{"compound": "B14Cl2Li10O25", "space_group": "F23", "method": "r²SCAN shifted to the HSE06 gap", "n_∞": 1.62, "ε_∞": 2.63, "refractive index n (λ = 589 nm)": 1.63, "Abbe coefficient": 91, "direct optical absorption onset E_onset at 1 μm⁻¹ [eV]": 8.37, "calculated absorption onset energy minus bandgap [eV]": 0.07}
{"compound": "Ni7Sn3Y2", "space_group": "Cmce", "method": "r²SCAN", "cell volume per atom [Å^3/atom]": 15.8}
{"compound": "B4MnSc", "space_group": "P6/mmm", "method": "r²SCAN", "CIELAB lightness L*": 75, "a* value": -1, "color parameter b*": 4, "colour coordinate C* (CIELAB)": 4}
{"compound": "Np3P4Rh4", "space_group": "Immm", "method": "r²SCAN", "V_zz at the Rh nucleus [×10²¹ V/m²]": -4.07, "EFG asymmetry parameter η at the Rh site": 0.45}
{"compound": "Li2O6PbTe", "space_group": "Pnn2", "method": "r²SCAN", "nearest-neighbour bond length d(Te–O) [Å]": 1.92, "nearest-neighbour bond length d(Li–O) [Å]": 1.96, "nearest-neighbour bond length d(Pb–O) [Å]": 2.14}
{"compound": "Al3CuRh4", "space_group": "Pmmm", "method": "r²SCAN", "formation enthalpy [eV/atom]": -0.90}
{"compound": "ScTaFeRu", "space_group": "F-43m", "method": "r²SCAN", "Sc 3d partial density of states at the Fermi level per eV per Sc atom": 0.10, "Ta 5d partial density of states at the Fermi level per eV per Ta atom": 0.26, "Fe 3d partial density of states at the Fermi level per eV per Fe atom": 0.35, "Ru 4d partial density of states at the Fermi level per eV per Ru atom": 0.15}
{"compound": "Br6CaKNp", "space_group": "P-31c", "method": "r²SCAN+rVV10", "cell volume per atom [Å^3/atom]": 36.5}
{"compound": "PuRb3Te6U2", "space_group": "C2/m", "method": "r²SCAN+rVV10", "cell volume per atom [Å^3/atom]": 38.8}
{"compound": "PuFeC2", "space_group": "P4/nmm", "method": "r²SCAN", "2p orbital population per C atom (occupied states)": 3.1, "centre of gravity of the occupied C 2p states with respect to the Fermi energy [eV]": -4.63}
{"compound": "AgF6FeFr2", "space_group": "Fm-3m", "method": "r²SCAN+U shifted to the HSE06 gap", "n_∞": 1.65, "ε_∞": 2.74, "refractive index n (λ = 589 nm)": 1.68, "Abbe coefficient": 44, "direct optical absorption onset E_onset at 1 μm⁻¹ [eV]": 4.89, "calculated absorption onset energy minus bandgap [eV]": 0.85}
{"compound": "Ca3P2Zn4", "space_group": "P-62m", "method": "r²SCAN", "bulk modulus [GPa]": 60}
{"compound": "CuLuO8W2", "space_group": "P2/c", "method": "r²SCAN", "electron density-of-states effective mass [m_e]": 4.9, "effective density of states for electrons at T = 300 K [per cm³]": 2.8e+20, "spacing of the two lowest CBs [eV]": 0.00, "effective mass of a hole (m*_h) [m_e]": 3.1, "valence band DOS mass [m_e]": 3.2, "valence band effective density of states N_v at 300 K [per cm³]": 1.4e+20}
{"compound": "Ca4CuP3", "space_group": "P63/mmc", "method": "r²SCAN", "E above hull [meV per atom]": 105, "cohesive energy E_c [eV/atom]": 3.90, "density [g/cc]": 2.81}
{"compound": "BiRu6Y12", "space_group": "Im-3", "method": "r²SCAN", "electron count per formula unit in the interstitial region": 0.77}
{"compound": "Na2NpPb3S6", "space_group": "C2/m", "method": "r²SCAN+rVV10", "energy offset ΔE to the next same-spin valence band [eV]": 0.00}
{"compound": "ErRb3S6Sm2", "space_group": "C2/m", "method": "r²SCAN+rVV10", "hole mass along the b-axis [m_e]": 0.63, "a-axis hole mass m_h,a [m_e]": 0.64, "m_h* (⊥ ab plane) [m_e]": 4.1}
{"compound": "F4SnV", "space_group": "Cmmm", "method": "r²SCAN+U", "formation enthalpy [eV/atom]": -2.58}
{"compound": "Hf2InNi2Sb", "space_group": "I-42d", "method": "r²SCAN", "Pugh's ratio B/G": 1.64, "P-wave velocity V_P [km s⁻¹]": 4.83, "transverse sound velocity [km s⁻¹]": 2.80, "average sound speed v_avg [km s⁻¹]": 3.11, "characteristic Debye temperature Θ [K]": 349, "minimum lattice thermal conductivity κ_min [W/m·K]": 0.82}
{"compound": "BO3Pu", "space_group": "P21/m", "method": "r²SCAN", "valence band effective density of states N_v at 300 K [per cm³]": 1.9e+21, "energy offset ΔE to the next same-spin valence band [eV]": 0.00}
{"compound": "AlAu2BaGa", "space_group": "P4/nmm", "method": "r²SCAN", "nearest-neighbour bond length d(Au–Al) [Å]": 2.63, "nearest-neighbour bond length d(Au–Ga) [Å]": 2.71, "nearest-neighbour bond length d(Ba–Ga) [Å]": 3.45}
{"compound": "Ca2O8V3", "space_group": "C2/m", "method": "r²SCAN+U shifted to the HSE06 gap", "calculated absorption onset energy minus bandgap [eV]": 0.33, "direct optical absorption onset E_onset at 10 μm⁻¹ [eV]": 3.10, "direct optical absorption coefficient α at λ = 589 nm [per μm]": 0.00, "theoretical maximum power conversion efficiency of a 0.5 μm thick solar cell from direct absorption [%]": 6.6}
{"compound": "FeHo7I12", "space_group": "R-3", "method": "r²SCAN+rVV10 shifted to the HSE06 gap", "remark": "4f levels left out", "calculated absorption onset energy minus bandgap [eV]": 0.08, "direct optical absorption onset E_onset at 10 μm⁻¹ [eV]": 2.23, "direct optical absorption coefficient α at λ = 589 nm [per μm]": 5.3, "theoretical maximum power conversion efficiency of a 0.5 μm thick solar cell from direct absorption [%]": 13.8}
{"compound": "Mg3InGa8", "space_group": "P3m1", "method": "r²SCAN", "formation enthalpy [eV/atom]": 0.01}